Computed values

AlGa5P2As4 (C2/m) | SevenNet-l3i5 (machine-learned potential) (remark: doubtful: the cell and its end members may not have kept one structure) | enthalpy of mixing ΔH_mix from the Immm end members Al3PAs2 and Ga3PAs2: -6.173 meV/atom
Al5GaP2As4 (C2, #5) | GFN1-xTB (tight binding) | enthalpy of mixing ΔH_mix from the Immm end members Al3PAs2 and Ga3PAs2: -18.39 meV/atom